First-principles data

formula  case  functional  remark  result
bare Ru(0001)  (cyclopentadienyl)tris(dimethylamido)hafnium adsorbed on a full inhibitor layer of 3-hexyne (bound by hexyne → C6H9* + ½ H2; 3.2 per nm²), less one molecule per cell,, 1.57 nm² cell  optB88-vdW//r2SCAN+rVV10  not checked against measurements  molecular adsorption energy (negative if bound) -0.93 eV
am-InGaZnO4  O atom (bonded to 1 In, 1 Ga and 2 Zn; 3.96 Å from the defect) at an O vacancy holding one H (charge -1; as H on metal; the missing O was bonded to 3 In and 1 Ga; nearest metals In at 2.1 Å, In at 2.3 Å, Ga at 2.4 Å, In at 2.6 Å and Ga at 3.7 Å)  DFT (r2SCAN)  not checked against measurements; a learned potential made the glass; metals trap two of the electrons, and in HSE06 such forms are almost never as stable as charge +1; without the cell's charged background, about 0.2 eV higher per unit of positive charge; with the core hole its sign may differ  initial-state O 1s core-level shift (CLS) from the mean O binding energy in the defect-free film -0.23 eV; defect-induced initial-state shift in the O 1s binding energy of the same atom 0.04 eV
methyl-functionalized amorphous SiO2 (model of SiOCH) with 2.8 Si-CH3/nm² and 1.4 OH/nm²  reaction C5H15N2OSi* + H* → C5H16N2OSi at a full inhibitor layer of tris(dimethylamino)(methyl)silane (bound by SiMe(NMe2)3 + H* → SiC5H15N2* + C2H7N; 0.7 per nm²), simulation cell cross-section 1.45 nm²  ωB97M-V//r2SCAN+rVV10  r2SCAN+rVV10 missed its lab check on layers' densities and losses; a higher saddle may lie on the way; from a constrained structure, not a true saddle; one patch of a glass that a learned potential made; the saddle may be that of another motion; the slab may have a lower form  activation energy (E_act) 6.04 eV
initially bare Mo(110), after adsorbing 1.2 S per nm²  reaction H2S(g) → S(surface) + H2(g), 0.84 nm² cell  r2SCAN+rVV10  this method missed its lab check  integral reaction energy at this coverage, averaged from zero coverage -3.16 eV
a free-standing (100) film of 8 cation layers cut from tetragonal (P42/nmc) HfO2  indexed on a 3.6 × 3.6 × 5.2 Å cell, at -3% biaxial strain, bare  LDA on r2SCAN+rVV10 geometries  not checked against measurements  parent-crystal energy at the film's strain, referenced to the bulk monoclinic P21/c phase at zero strain 136.6 meV per cation
(3-aminopropyl)triethoxysilane adsorbed on Si(100)-(2×1), with one H on each dimer atom  molecular adsorption, coverage 0.42 nm⁻²  r2SCAN+rVV10  -  closest nonbonded contact between adsorbate O and surface H 2.49 Å
surface decomposition of Si3H8* to SiH3SiHSiH3* + H* on the Si termination of NiSi2(111)  -  rev-vdW-DF2  -  d(Si–H) at the transition state for the bond being cleaved 1.73 Å; TS imaginary mode frequency with a frozen slab (absolute value) 497 cm-1; net Bader charge of the adsorbate at the transition state -0.26 e; ZPVE correction to the forward barrier height -0.10 eV